Simulation summary

[r2SCAN+rVV10] Si₀.₅Ge₀.₅(100)-(2×1):H (one H per dimer atom), etch step (*Ge)(*GeH)(*Si)SiH + H2O(g) → (*GeH)(*Si)SiH(OH) + *GeH (H2O breaking the Si-Ge back bond), reacting Si initially bonded to H (1.49 Å), Si (2.36 Å), Ge (2.40 Å) and Ge (2.45 Å), breaking the 2.40 Å bond, cell area 1.22 nm² (remark: one random arrangement of the alloy): change Δp in the outward component of the cell's electric dipole moment from the starting surface to the activated complex = 0.24 e Å, Hirshfeld charge of the reacting Ge in the TS = -0.07 e, Hirshfeld charge of the reacting Si in the TS = 0.18 e, Hirshfeld charge of the reacting O in the TS = -0.15 e, Hirshfeld charge of the reacting H in the TS = 0.08 e, shift in the cell's outward dipole moment in the adsorbed-product state, referenced to the surface before the step = 0.15 e Å
[r2SCAN+rVV10] Cl-Si(100) surface (2×1, 1 Cl on each dimer atom), etch step Cl2(g) → Cl (on the site's neighbour Si) + Cl (on the site's own Si), with the surface's Si-Si parted (the first reaction of Cl2 near the Si-O back bond of (*O)(*Si)(*SiCl)SiCl; O inserted in one of its back bonds), in-plane cell area of 1.18 nm²: change Δp in the outward component of the cell's electric dipole moment from the starting surface to the activated complex = -0.11 e Å, Hirshfeld charge of the reacting Si in the TS = 0.26 e, shift in the cell's outward dipole moment in the adsorbed-product state, referenced to the surface before the step = 0.03 e Å
[r2SCAN+rVV10] β-Si₃N₄(0001) surface with 6.0 NH₂ groups and 6.0 NH groups per nm², etch step (*N)2(*NH)SiF + PF5(g) → (*N)2SiF2···*NH(PF4) (PF5 adding across the Si-N back bond (to *NH)), in-plane cell area of 1.50 nm² (remark: other bonds change too; the saddle covers only a later part of the step): change Δp in the outward component of the cell's electric dipole moment from the starting surface to the activated complex = -1.03 e Å
[r2SCAN+rVV10] Ge(100)-(2×1), with one H on each dimer atom, etch step (*Ge)2(*GeH)GeH + HF(g) → (*Ge)(*GeH)GeHF + *GeH (HF breaking the Ge-Ge back bond), 1.28 nm² cell: change Δp in the outward component of the cell's electric dipole moment from the starting surface to the activated complex = -0.08 e Å, Hirshfeld charge of the reacting F in the TS = -0.14 e, Hirshfeld charge of the reacting H in the TS = 0.05 e, shift in the cell's outward dipole moment in the adsorbed-product state, referenced to the surface before the step = -0.18 e Å